Simulation summary

Task: estimate the ωB97X-D3(BJ) result for the TS of the protolysis RuCl2(CO)3(g) + HI(g) → RuClI(CO)3(g) + HCl(g) (reaction path with 2S+1 = 1).
Answer: length of the breaking Ru–Cl bond 2.41 Å, Mayer bond order (MBO) of the Ru–Cl bond being broken 0.74, length of the breaking H–I bond 1.68 Å, Mayer bond order (MBO) of the H–I bond being broken 0.78, d(Ru–I) of the forming bond 2.72 Å and Mayer bond index for the forming Ru-I bond 0.60